Simulation summary

[r2SCAN] orthorhombic RbF·H2O(100) surface (Pnma), terminated by O over 2 H, from the bulk band edges: ionization energy = 8.12 eV
[HSE06] anti-bixbyite Mg3N2(110) surface, terminated by Mg3N over 2 N, from the bulk band edges: ionization energy = 5.03 eV
[HSE06] Zr2Ni2GaBi (I-42d), (101) surface, ending in half a plane of Ni over ZrBi, Ni and ZrGa, from the bulk band edges: ionization energy = 4.29 eV
[HSE06] β-BiTaO4(01-1) surface, terminated by O over O and TaO, from the bulk band edges: ionization energy = 8.63 eV
[r2SCAN] orthorhombic CrN(011) surface (Immm), terminated by half a layer of Cr over N, from the bulk band edges: ionization energy = 4.23 eV
[r2SCAN+rVV10] trigonal CsCu3S2(0001) surface (P-3m1), terminated by half a layer of Cs over S, from the bulk band edges: ionization energy = 2.75 eV
[HSE06] SrCd2As2 (P-3m1), (10-11) surface, ending in Cd over As, from the bulk band edges: ionization energy = 4.01 eV
[HSE06] YPtSb (F-43m), (100) surface, ending in half a plane of Pt over YSb, from the bulk band edges: ionization energy = 3.89 eV
[r2SCAN] tetragonal La3Ta2N5Se2(110) surface (I4/mmm), terminated by half a layer of N over La3Ta2NSe2, from the bulk band edges: ionization energy = 4.92 eV
[r2SCAN] monoclinic Lu2O2(O2) (C2/m), (001)-oriented surface, terminated by O over Lu, from the bulk band edges: ionization energy = 5.84 eV
[r2SCAN] tetragonal TlEuMo2O8(100) surface (P4/nnc), terminated by 2 O over 2 O and TlEuMo2, from the bulk band edges: ionization energy = 7.49 eV
[HSE06] orthorhombic Sr2SnO4(110) surface (Cmce), terminated by O over O and Sr, from the bulk band edges: ionization energy = 6.64 eV
[r2SCAN] Cu2MgGeSe4 (I-42m), (001) surface, ending in half a plane of Cu over 2 Se, from the bulk band edges: ionization energy = 4.88 eV